With r²SCAN, we obtain for Al<sub>2</sub>Cu<sub>4</sub>Sr<sub>3</sub> (C2/m) a Fermi-level density of states of 0.47 per eV per atom.
Calculations on CuPdIrZr (Pmmm) with r²SCAN yield a Fermi-level density of states of 0.19 per eV per atom.